DFT results

ωB97M-V/SMD//B3LYP-D4 run on intermediate in the aqueous cleavage of the Si-O bond of Si(OH)3-OTi(OH)3 (a cluster model of a silicate of Ti) by HF, 3 further explicit waters, etchant at 1 mol/L, associative path; at this point: adduct finished: Si-O Wiberg bond order (bond to the leaving group) = 0.54, intrinsic atomic orbital charge on the central Si = 1.90 e, intrinsic atomic orbital charge on the leaving O = -0.79 e, Si-F Wiberg bond order (new bond) = 0.48
rev-vdW-DF2 run on clean (110) surface of molybdenum, band of the rock of CH3 bonded to N (mixed with the antisymmetric N-C stretch of CH3 bonded to N; the 4th highest in wavenumber of 4 such; one mode per cell) at the reacting site before the step NMe2* + H* → HNMe2 (earlier: HNMe2 dissociates at a bond to H), cell area 1.1 nm² (remark: such values missed their lab check in r2SCAN+rVV10) finished: harmonic wavenumber = 995 cm-1
r2SCAN+rVV10 run on 6-layer WS2 stack with stacking sequence AbA CaC BcB CaC AbA BcB from bottom to top, stacking written from the bottom layer up, anion sites capitalized (remark: not checked against measurements) finished: share of the valence band maximum on layer 6 from the bottom = 12 %, conduction band minimum relative to the vacuum above (at 0.53 of the way from Γ to K) = -4.189 eV, share of the conduction band minimum on layer 1 from the bottom = 5 %, share of the conduction band minimum on layer 2 from the bottom = 21 %, share of the conduction band minimum on layer 3 from the bottom = 41 %, share of the conduction band minimum on layer 4 from the bottom = 24 %
HSE06 run on N on O's site with added H near the interface of amorphous Al2O3 on β-Ga2O3(-201), at a depth of 5.9 Å inside the β-Ga2O3, measured from interface 1 (remark: one site in one model; its depth differs with its charge; not checked against measurements) finished: binding energy (positive if bound) relative to interstitial H 4.3 Å into the β-Ga2O3 (Fermi level at the VBM of β-Ga2O3) = -0.87 eV, binding energy (positive if bound) relative to interstitial H 4.3 Å into the β-Ga2O3 (Fermi level at mid-gap of β-Ga2O3) = 0.63 eV, binding energy (positive if bound) relative to interstitial H 4.3 Å into the β-Ga2O3 (Fermi level at the CBM of β-Ga2O3) = 0.63 eV
TASK on r2SCAN+rVV10 geometries run on ferroelectric orthorhombic (Pca2_1) Hf0.5Zr0.5O2(111) sandwiched between short-circuited Pt(111) electrodes, 6 cation planes thick, ordered alloy, fcc Pt strained to fit the film, abrupt single-domain model, polarization counted from cubic fluorite, with 1/2 O added and 1/2 H added for each outermost cation at its top interface, polarized toward the top interface (remark: not checked against measurements; an electrode reconstructed) finished: out-of-plane electric field in the film (negative if it opposes the polarization) = 1.8 MV/cm
RPBE run on bulk diffusion of In in fcc Rh (remark: the same calculation in r2SCAN missed its lab check) finished: energy of the substitutional In above the most stable state of In there = 0.00 eV, energy of the pair of substitutional In and a vacancy on Rh sites above the most stable state of In there = 1.43 eV
LAK on r2SCAN geometries run on a-InZnO (In:Zn = 2:1), O atom (bonded to 1 In and 3 Zn; 3.19 Å from the defect) at an O vacancy (charge +2; the missing O was bonded to 4 In; nearest metals In at 2.3 Å, In at 2.4 Å, In at 2.5 Å, In at 2.8 Å and Zn at 3.4 Å) (remark: such values missed their lab check; a learned potential made the glass) finished: quadrupole coupling C_Q of ¹⁷O = -2.68 MHz
rev-vdW-DF2 run on HCOOH on Ru(0001) with 1.3 chd nm⁻² preadsorbed, 1.59 nm² cell, chd: 1,3-cyclohexadiene (remark: the search may have missed a lower arrangement of the layer) finished: shortest bond from adsorbate O to surface Ru = 2.20 Å, longest O-C bond length within the adsorbate = 1.31 Å, C-H bond length within the adsorbate = 1.10 Å, O-H bond length within the adsorbate = 1.04 Å
r2SCAN run on rhombohedral LaAlO3, point defect Vac_La, μ_tot(q = -2) = 1 μB, μ_tot(q = -3) = 0 μB (remark: depends on the cell's size) finished: mass-weighted displacement ΔQ between the charge states (-2/-3) = 0.44 amu^½ Å, largest displacement of an atom between the charge states (-2/-3) = 0.02 Å
LAK on r2SCAN geometries run on a-InGaO (In:Ga = 1:1), Ga atom (neighbours O at 1.83, 1.86, 1.86 and 1.89 Å; nearest metal Ga at 3.16 Å; 3.61 Å from the defect) at interstitial H (charge +1; as a hydroxyl; nearest metals Ga at 2.5 Å, In at 2.7 Å, In at 2.7 Å, Ga at 2.8 Å and In at 3.1 Å) (remark: such values missed their lab check; a learned potential made the glass) finished: quadrupole coupling C_Q of ⁷¹Ga = -16.0 MHz, field-gradient asymmetry η = 0.62
rev-vdW-DF2 run on Ag substituting for one Si atom at a depth of 3.4 Å in Si/Ti-terminated TiSi(210), axes labelled so that b < c < a finished: height of Ag above the clean surface's top atoms = -3.31 Å, displacement of Ag from the lattice site = 0.05 Å, distance from Ag to the nearest Si = 2.42 Å, distance from Ag to the nearest Ti = 2.64 Å, Bader charge of Ag = -1.28 e, largest displacement of a host atom = 0.16 Å
r2SCAN run on amorphous mixed oxide of indium, gallium and zinc in the atomic proportions 4:1:1, O atom (bonded to 3 In and 1 Ga at 1.88 to 2.32 Å), defect-free, melt-quenched sample 7 (remark: such values missed their lab check; a learned potential made the glass) finished: quadrupole coupling C_Q of ¹⁷O = -3.22 MHz, field-gradient asymmetry η = 0.42
PBEsol on HSE06 geometries run on sapphire (Al2O3), point defect Ir_Al, charge -2, spin 1, about C3 symmetry, nucleus: O with 3 Al at 1.78 to 1.91 Å and 1 Ir at 2.32 Å, 2.32 Å from the atom with the most spin, mean of 3 alike (remark: this charge is never the stable one) finished: isotropic ¹⁷O hyperfine coupling a = -42.1 MHz, axial ¹⁷O hyperfine coupling b (A∥ = a + 2b) = -6.66 MHz, quadrupole coupling eQVzz/h of ¹⁷O = 1.95 MHz, net spin on the atom (in its Voronoi cell) = 0.091 electrons
r2SCAN+rVV10 run on pristine TiC(100) surface, etch step CF4(g) → CF3 (near the surface, with no covalent bond to it) + F (on 1 Ti) (CF4 breaking its C-F bond), 1.21 nm² surface cell (remark: not checked against measurements) finished: activation barrier (from the adsorbed state) = 1.74 eV, transition-state energy (relative to the separated reactants) = 1.46 eV, reverse barrier = 0.46 eV, overall barrier (largest rise from any state to a later one) = 1.74 eV
r2SCAN+rVV10 on rev-vdW-DF2 geometries run on bare RuAl(110), ordered monolayer of the phosphonic acid C10H6F17O3P (R-PO(OH)2 → RPO3H* + ½ H2, R = 1H,1H,2H,2H-perfluorodecyl), 2.28 molecules per nm², 2 per cell (remark: not checked against measurements; r2SCAN+rVV10's magnetism here may be an artefact) finished: reaction energy per molecule (from the uncoated surface and the gas, negative if favourable) = -2.59 eV, work function of the uncoated surface = 4.82 eV
r2SCAN run on Ar at the Σ5 (310)[001] symmetric tilt grain boundary in fcc Cu, one solute atom per 0.81 nm² (remark: only its sign was checked against measurements) finished: Rice-Wang change in the work of separation per solute atom (negative if embrittling) (solute left where the cleavage finds it) = -3.80 eV, change in the work of separation per area (solute left where the cleavage finds it) = -0.75 J/m²
r2SCAN run on glassy Ga2O3, O atom (bonded to 3 Ga at 1.85 to 1.94 Å), defect-free, melt-quenched sample 8 (remark: such values missed their lab check; a learned potential made the glass) finished: quadrupole coupling C_Q of ¹⁷O = 5.13 MHz, field-gradient asymmetry η = 0.15
PBE0-D3(BJ)//ωB97X-D3(BJ) run on gas-phase formation of GeF4 and H2 from GeHF3 and HF by protonolysis (remark: the same calculation in ωB97M-V missed its lab check on activation energies) finished: activation enthalpy at 298 K (from separated reactants, singlet path) = 146.3 kJ/mol
PBEsol ΔSCF on r2SCAN+rVV10 geometries run on bare monoclinic HfO2(001), surface O atom (bonded to 2 Hf; level with the adsorbate-free surface's top heavy atom) beside reacted Cl2 (split into Cl (on Hf) and Cl (on O)), coverage 0.95 per nm² (remark: its lab check passed, but had no case like this; the surface is metastable, as it has a lower form; other products may be lower) finished: core-level O 1s binding energy (from the vacuum level of the adsorbate-free surface, calibrated to one measured line) = 535.21 eV, core-level O 1s binding-energy shift (relative to the substrate's own line) = -0.97 eV
r2SCAN+rVV10 run on a free-standing (101) film of 6 cation layers cut from anatase (I41/amd) TiO2, 2×1 cell, bare, doped with 2 Gd for Ti and 1 O vacancy per 39 Å² cell, dopants in the outermost cation layer (remark: not checked against measurements; the k-mesh can miss a band edge; 4f levels left out) finished: ionisation energy (face near the dopants) = 6.35 eV, ionisation energy (far face) = 7.69 eV, electron affinity (face near the dopants) = 3.71 eV, electron affinity (far face) = 5.06 eV, calculated band gap (counting any surface states) = 2.64 eV
PBEsol on HSE06 geometries run on monoclinic ZrO2 (P21/c, No. 14), Ta_Zr–Sc_Zr, charge -1, spin 1/2, about C1 symmetry, nucleus: Ta with 7 O at 2.02 to 2.24 Å, part of the defect and with the most spin finished: net spin on the atom (in its Voronoi cell) = 0.468 electrons
HSE06 on r2SCAN geometries run on amorphous mixed oxide of indium, gallium and zinc in the atomic proportions 3:1:1, O atom (bonded to 2 In, 1 Ga and 1 Zn; 2.94 Å from the defect) at an O vacancy holding one H (charge -1; as H on metal; the missing O was bonded to 2 In and 2 Zn; nearest metals Zn at 1.7 Å, Zn at 1.9 Å, In at 2.4 Å, Zn at 2.5 Å and Ga at 3.2 Å) (remark: such values missed their lab check; a learned potential made the glass; it may ionize in a larger cell; metals trap two of the electrons, and in HSE06 such forms are almost never as stable as charge +1; includes a lasting rearrangement of the glass) finished: quadrupole coupling C_Q of ¹⁷O = 1.71 MHz
r2SCAN on r2SCAN+rVV10 geometries run on bare (11-20) face of 4H-SiC, surface C atom (bonded to H and 3 Si; 0.1 Å below the adsorbate-free surface's top heavy atom) beside reacted acetic acid (split into C2H3O2 (on C and Si) and H (on C)), adsorbed at an areal density of 0.93/nm² (remark: other products may be lower) finished: Bader charge of C (ground state) = -2.16 e, Bader charge of C (with the core hole, counting its charge) = -2.07 e
HSE06 on r2SCAN geometries run on a-InGaO (In:Ga = 3:1), O atom (bonded to 4 In; 3.71 Å from the defect) at interstitial H (charge +1; as a hydroxyl; nearest metals In at 2.6 Å, In at 2.6 Å, In at 2.6 Å, In at 2.8 Å and In at 3.2 Å) (remark: such values missed their lab check; a learned potential made the glass; includes a lasting rearrangement of the glass) finished: quadrupole coupling C_Q of ¹⁷O = -1.35 MHz
HSE06 on r2SCAN geometries run on a-GaZnO (Ga:Zn = 2:1), O atom (bonded to 2 Ga and 2 Zn; to 2 Ga and 1 Zn without the defect; 3.26 Å from the defect) at interstitial H (charge +1; as a hydroxyl; nearest metals Ga at 2.3 Å, Zn at 2.6 Å, Zn at 2.6 Å, Ga at 3.0 Å and Zn at 3.3 Å) (remark: such values missed their lab check; a learned potential made the glass) finished: quadrupole coupling C_Q of ¹⁷O = -3.21 MHz
r2SCAN+rVV10 run on β-Si3N4(0001) terminated with 6.0 NH2 and 6.0 NH groups per nm², reaction N-W(NtBu)2(NMe2)* + N2H4 → N-W(NtBu)2(NHNH2)* + HNMe2 (co-reactant's ligand exchange; following N-H* + W(NtBu)2(NMe2)2 → N-W(NtBu)2(NMe2)* + HNMe2; the grafted W is bonded to one NH of the surface), 1.50 nm² supercell finished: highest occupied level of the slab (before the step, relative to vacuum) = -4.32 eV, lowest unoccupied level of the slab (before the step, relative to vacuum) = -0.79 eV, highest occupied level of the slab (after the step, with any gaseous product gone, relative to vacuum) = -4.31 eV, lowest unoccupied level of the slab (after the step, with any gaseous product gone, relative to vacuum) = -1.08 eV
r2SCAN run on A-La2O3, Vac_O–Si_La, +3 charge state, at the O site coordinated by 6 La (2.73 Å) and the one coordinated by 4 La (2.37–2.45 Å) (remark: such values missed their lab check, which had only other elements) finished: initial-state La 3d binding-energy shift from the perfect crystal (one atom 4.8 Å from the defect's centre) = 0.32 eV, initial-state La 3d binding-energy shift from the perfect crystal (one atom 5.4 Å from the defect's centre) = 0.53 eV
DD-PBE0 + transition-state theory with r2SCAN prefactors run on oxygen vacancy in amorphous In–Ga–Zn–O (In:Ga:Zn = 3:2:1), number of atoms: 174, sample index: 1 (remark: a learned potential made the glass; not checked against measurements) finished: log10 of the diffusivity's Arrhenius prefactor in cm²/s (charge +2, 100 to 400 °C) = 0.1
r2SCAN-D4/SMD//B3LYP-D4 run on aqueous-phase H2O2 oxidation of the Si(SiH3)F2-SiH3 cluster model of Si at its Si-Si bond, 6 extra explicit H2O, [etchant] = 1 M, multistep oxidation pathway (remark: this method missed its lab check) finished: Gibbs energy of the reactant complex relative to the separated reactants (25 °C) = 24.8 kJ/mol, Gibbs energy of the intermediate relative to the separated reactants (adduct, 25 °C) = 17.2 kJ/mol, Gibbs energy of the second transition state relative to the separated reactants (Si-O forms, Si-Si breaks, O-O breaks and 2 H transfers, 25 °C) = 11.2 kJ/mol, Gibbs energy of the product complex relative to the separated reactants (25 °C) = -516.0 kJ/mol
HSE06 run on ordered Hf0.5Zr0.5O2 (Pc, No. 7), W_Hf–Ga_Hf, ordered phase of the alloy, minimum-energy defect configuration at each q (remark: the supercell may bias an open shell's anisotropy; it may have changed its form; not checked against measurements) finished: change in formation energy at +2% biaxial strain in the (001) plane (charge 0) = -63 meV
r2SCAN on HSE06 geometries run on rutile TiO2, Ga_Ti–Al_Ti, charge -1, spin 1/2, about C1 symmetry, nucleus: O with 2 Ti at 1.89 to 1.99 Å and 1 Al at 1.94 Å, 2.69 Å from the atom with the most spin, mean of 2 alike (remark: this charge is never the stable one; the sign means little, as η is near 1) finished: quadrupole coupling eQVzz/h of ¹⁷O = -1.64 MHz
r2SCAN run on amorphous In-Ga oxide (In:Ga = 1:5), Ga atom (with a share of the trapped electrons; neighbours O at 1.87, 1.91 and 1.94 Å; nearest metal Ga at 2.47 Å; 1.45 Å from the defect) at an O vacancy (charge 0; the missing O was bonded to 3 Ga; nearest metals Ga at 1.4 Å, Ga at 1.7 Å, Ga at 2.1 Å, Ga at 3.1 Å and Ga at 3.6 Å) (remark: such values missed their lab check; a learned potential made the glass) finished: quadrupole coupling C_Q of ⁷¹Ga = -21.0 MHz, field-gradient asymmetry η = 0.82